| formula | functional | energy above the quartz form [kJ/mol per T] |
|---|---|---|
| SiO2 in the SSZ-35 (STF) framework at 2 bar and 320 K | PBE-D3(BJ) | 10.8 |